Simulation summary

* orthorhombic Mg4NiRh [Cmmm], (010) biaxial strain, ε = -3%: LDA average DOS within approximately ±0.2 eV of the Fermi level 0.379 states/eV per atom, ΔE vs. the undeformed cell 12.47 meV atom⁻¹, ⟨σ_∥⟩ (tension positive) -4.316 GPa
* orthorhombic MoPt2 [Immm], (100) biaxial strain, ε = -0.8%: r²SCAN average DOS within approximately ±0.2 eV of the Fermi level 0.598 states/eV per atom, average v_F 5.420 10⁵ m/s, ΔE vs. the undeformed cell 3.402 meV atom⁻¹, ⟨σ_∥⟩ (tension positive) -4.574 GPa
* orthorhombic Pb2GeSi7 [Imm2], at the lattice parameters of Sn2GeSi7: rev-vdW-DF2 average DOS within approximately ±0.2 eV of the Fermi level 0.063 states/eV per atom
* monoclinic RhPt5 [C2/m], +1.2% strain applied along the [100] axis: r²SCAN average DOS within approximately ±0.2 eV of the Fermi level 1.792 states/eV per atom, ΔE vs. the undeformed cell 1.230 meV atom⁻¹, axial stress under uniaxial loading (tensile positive) 2.151 GPa
* triclinic Mo8NbW [P-1]: r²SCAN average DOS within approximately ±0.2 eV of the Fermi level 0.506 states/eV per atom
* orthorhombic La2AlSi2 [Immm]: r²SCAN+D3(BJ) average DOS within approximately ±0.2 eV of the Fermi level 0.658 states/eV per atom
* La3SeS2 [P-3m1], on the lattice of Y3SeS2: HISS average DOS within approximately ±0.2 eV of the Fermi level 0.377 states/eV per atom
* tetragonal ScV2Al4 [I4/mmm]: MS2 average DOS within approximately ±0.2 eV of the Fermi level 0.479 states/eV per atom